Simulation summary

TiVCSi in Pmm2, #25 / r2SCAN+SOC (remark: doubtful: it includes the strain energy of another functional's geometry) / formation energy from the elements -0.33 eV atom⁻¹